Simulation summary

compound; space group; system; method; remark; largest atomic spin magnetic moment [Bohr magnetons]; measured
rutile MnF2; P42/mnm; +2.4% biaxial strain in the (001) plane; HSE03; not the ground state; 4.653; unstrained MnF2 (rutile, P42/mnm): ordered moment = 5 μB (for Mn)